{"formula": "Pd2CuSn", "sg": "P21/m", "xc": "GGA-PBE", "volume [Å³/atom]": 16.0}